## Ta3NbO10 (Cm), at 8 GPa
HSE results
remark: doubtful: the cell's symmetry or starting geometry may have kept it from a lower structure
mean electron mass: 1.15 m_e

## Pb4MgS3Se2 (I4mm, #107), strained +4.5% in shear between [100] and [001]
r²SCAN results
remark: doubtful: the cells may differ in a second way, such as a distortion that only some of them made, so their differences needn't come from the stated change
mean electron mass: 0.33 m_e

## CI3F (Pnma), at 6 GPa
LDA results
remark: doubtful
mean electron mass: 1.18 m_e

## ScSb3Se4Te2, freestanding sheet, in-plane uniaxial ε = +3%, ⊥ shortest lattice translation, other dimensions kept constant
r²SCAN results
mean electron mass: 0.21 m_e

## Rb2GeH5F (I4mm, #107)
SCAN results
mean electron mass: 0.53 m_e

## WCl6 (R-3, #148), strained +6.75% in shear between [1-100] and [11-20]
HSE06+D3 results
remark: doubtful
mean electron mass: 1.36 m_e

## SnF4 (C2/c, #15), at 1 GPa
rVV10 results
mean electron mass: 0.47 m_e

## C6H12O6Re2S2 (P-1, #2), at 2 GPa
r²SCAN+rVV10 results
remark: doubtful
mean electron mass: 5.29 m_e